First-principles data

## CH3OH* → CH3O* + H* on Ru(10-15) precovered with 5.9 C2H5/nm², slab cell with a surface area of 1.35 nm²
rev-vdW-DF2 results
remark: the layer has a lower arrangement that the search missed; the search may have missed a lower arrangement of the layer
breaking O-H bond distance at the TS: 1.42 Å
ν‡ (magnitude of the imaginary frequency, fixed slab): 1074 cm^-1
q_ads(TS), net Bader charge: -0.38 e
ZPE correction to the forward barrier: -0.22 eV

## clean Cu2O(111) slab, C atom (bonded to H and 2 C, and to Cu of the surface) of intact adsorbed hexafluoroacetylacetone (enol), adsorbate coverage of 0.81 per nm²
r²SCAN ΔSCF on r²SCAN+rVV10 geometries results
remark: not checked against measurements; another termination may be more stable; the surface is metastable, as it has a lower form; includes a rearrangement of the slab; at best metastable, as a reacted form is lower
C 1s core-level shift (CLS) referenced to C bonded to H and 2 C atoms in gas-phase hexafluoroacetylacetone (Hhfac): -2.18 eV
initial-state part of the C 1s shift (relative to C bonded to H and 2 C in gaseous Hhfac): -0.26 eV
final-state (screening) part of the C 1s shift (relative to C bonded to H and 2 C in gaseous Hhfac): -1.92 eV

## InGaZnO4 (space group P2/m), N on O's site next to Sn on Ga's site, with its cations ordered, on the O site with 2 Ga + 2 Zn neighbours at a mean 2.03 Å, net spin 1 μB at charge +1 and 0 μB at charge 0, in a metastable form at charge 0
DD-r²SCAN results
remark: such barriers missed their lab check, and real ones can be far lower
classical thermal barrier for electron capture from the 1D configuration-coordinate model, starting charge state +1: 0.14 eV
electron capture barrier from Marcus theory (initial charge state +1): 0.15 eV
classical h⁺ capture barrier (CCD curve crossing, q_initial = 0): 0.38 eV
hole capture barrier from Marcus theory (initial charge state 0): 0.17 eV

## fluorine-passivated Si(100)-2×1 surface with a single F on every dimer atom, C atom (bonded to 3 H and Al; one of 2 alike) of intact adsorbed AlMe2(OiPr), adsorbate coverage of 0.85 per nm²
PBEsol ΔSCF on r²SCAN+rVV10 geometries results
remark: not checked against measurements; at best metastable, as a reacted form is lower
C 1s BE shift from the gas-phase DMAI value for C with bonds to 3 H and Al: 0.02 eV

## a-In–Ga–Zn–O with cation ratio In:Ga:Zn = 1:4:1, Ga atom (bonded to 6 O; to 5 O without the defect; 2.51 Å from the defect) at interstitial H (charge -1; as a hydroxyl; nearest metals Zn at 2.4 Å, Ga at 2.4 Å, Ga at 2.4 Å, Ga at 2.5 Å and Ga at 2.7 Å)
HSE06 on r²SCAN geometries results
remark: such values missed their lab check; a learned potential made the glass; metals trap two of the electrons, and in HSE06 such forms are almost never as stable as charge +1; includes a lasting rearrangement of the glass
C_Q (e²qQ/h) of ⁷¹Ga: -18.2 MHz

## Al(C2H5)3 adsorbed on the mixed aluminum/iridium-terminated (110) face of IrAl already covered with 2.9 PF3 species per square nanometer, slab cell with a surface area of 1.02 nm²
r²SCAN+rVV10//rev-vdW-DF2 results
remark: the same calculation in rev-vdW-DF2 missed its lab check on clean surfaces; a bond is so stretched that an adsorbate may be little more than its pieces; an adsorbed state may be short-lived; it may split as it lands
E_ads (negative if bound): -1.70 eV
adsorption energy relative to that on the clean surface (positive = destabilized): 0.63 eV

## β-Si3N4(0001) with mixed NH2 (6.0 per nm²) and NH (6.0 per nm²) termination, reaction N-H* + CoCp(CO)2 → N-Co(CO)2* + CpH (first ligand exchange), in-plane supercell area 1.50 nm²
transition-state theory on HSE06-D3(BJ)//r²SCAN+rVV10 with a ωB97M-V cluster correction results
remark: r2SCAN+rVV10 missed its lab check on barriers; the products lie above the transition state
log₁₀ of the first-order rate constant for reaction from the adsorbed state, in s⁻¹, at 100 °C: -20.7
log₁₀ of the first-order rate constant for reaction from the adsorbed state, in s⁻¹, at 200 °C: -13.7
log₁₀ of the first-order rate constant for reaction from the adsorbed state, in s⁻¹, at 300 °C: -9.1
log₁₀ of the first-order rate constant for reaction from the adsorbed state, in s⁻¹, at 400 °C: -5.9

## hydroxylated h-La2O3(0001) slab carrying 10.0 OH groups per nm², gain peak (mostly the antisymmetric deformation of CH3 bonded to Si) in the infrared difference spectrum (after less before, reacting groups only, field normal to the surface, 20 cm-1 line width) of the step O-H* + SiMe3(NMe2) → O-SiMe3* + HNMe2, 1.2 nm² per periodic cell
r²SCAN+rVV10 results
remark: not checked against measurements; one of several forms of this termination; the product may have lower forms
gain in integrated IR intensity per cell, taken as that of one line of matching height: 4.0 km/mol

## a regular As-As bond with added 2 F near the interface of Al2O3 on As-terminated In0.5Ga0.5As(001), 1.2 Å into the In0.5Ga0.5As from interface 2, the lower As-terminated (001) face of In0.5Ga0.5As against Al2O3
HSE06 results
remark: one site in one model; shallow levels aren't counted; the passivant doesn't stay bonded at the defect; includes a wider rearrangement of the stack
energetically favoured charge state with EF at the top of the In0.5Ga0.5As valence band: 0.00 e
stable charge state at the CBM of In0.5Ga0.5As: -2 e

## AlSb (space group F-43m), cleavage on the (100) plane, cut between atomic planes 1.54 Å apart, with Al outermost on one side and Sb on the other
r2SCAN results
remark: not checked against measurements; may depend on the slab's thickness
ideal work of separation W_sep to create two unrelaxed surfaces: 3.16 J/m2
ideal work of separation per severed bond (no relaxation): 1.88 eV

## SiH2I2* dissociation into SiH2I* and I* on the Si-terminated (112) surface of tetragonal MoSi2 with 19.4 preadsorbed Mo atoms per nm², slab cell with a surface area of 1.24 nm²
harmonic transition-state theory on r²SCAN+rVV10//rev-vdW-DF2 results
remark: the same calculation in rev-vdW-DF2 missed its lab check on clean surfaces' barriers; the surface itself rearranges; the layer rearranges into a lower form than its reference; an adsorbed state may be short-lived; the path may rise further; only an estimate, as no saddle converged; may be too fast, as any rise to the separated fragments isn't counted; a reactant or product has no intact minimum; further bonds break past the saddle
log10 of the reverse reaction rate per site in s⁻¹ at unit coverages and 300 °C: -24.8

## monoclinic HfO2 (space group P21/c), F–La complex (FO–LaHf), charge -2, on the O site with 3 Hf at 2.04 to 2.14 Å, atom: O with 2 Hf at 1.98 to 2.07 Å and 1 La at 2.23 Å, 2.2 Å from the defect
PBEsol ΔSCF on r²SCAN geometries results
remark: such values missed their lab check
O 1s XPS chemical shift vs. the equivalent site in the defect-free crystal: -0.74 eV
O 1s core-level shift with respect to the site-averaged pristine bulk value: -0.98 eV

## alpha-quartz SiO2 (space group P3221), C on Si's site next to Ge on Si's site, net spin 1 μB at charge +1 and 0 μB at charge 0
DD-r²SCAN results
remark: other motions may carry the capture; one vibration describes it poorly; the carrier changes its orbital on the way; such barriers missed their lab check, and real ones can be far lower
electron capture barrier from Marcus theory (initial charge state +1): 2.40 eV

## Ge(100)-p(2×2) (clean, buckled dimers), surface Ge atom (bonded to H and 3 Ge; 0.5 Å below the adsorbate-free surface's top heavy atom) beside reacted H2Se (split into HSe (on Ge) and H (on Ge)), adsorbate coverage of 0.78 per nm²
PBEsol ΔSCF on r²SCAN+rVV10 geometries results
remark: its lab check passed, but had no case like this; a 3p hole stands in for the 3d one; other products may be lower
binding energy Eb of the germanium 3d5/2 level with respect to the vacuum level of the surface without adsorbates (calibrated to one measured line): 34.01 eV
XPS chemical shift of Ge 3d5/2 from the substrate component: 0.18 eV

## luzonite AlAs4Ga3 (space group P-43m), substitutional Y impurity at the Ga site (YGa), ordered alloy, under the most favorable growth conditions for the defect, Δμ_Y = -2.73 eV and Δμ_Ga = 0 eV relative to the elemental phases
r²SCAN with HSE06 band edges results
remark: not checked against measurements
E_form at the VBM (q = 0): 2.25 eV
defect formation enthalpy with the Fermi energy at midgap: 2.25 eV

## interstitial C near the interface of nitrided SiO2 on 4H-SiC(11-20), within the a-SiO2 film, 5.3 Å away from interface no. 2, (1 O, 1 Si)-coordinated at net charge +2, (1 O, 2 Si)-coordinated at net charge -1
HISS results
remark: one site in one model; includes a wider rearrangement of the stack; the same calculation in HSE06 missed its lab check
spacing of the (q/q−1) and (q+1/q) charge transition levels, U_eff = ε(q/q−1) − ε(q+1/q), at q = +1: -0.66 eV
spacing of the (q/q−1) and (q+1/q) charge transition levels, U_eff = ε(q/q−1) − ε(q+1/q), at q = 0: 3.67 eV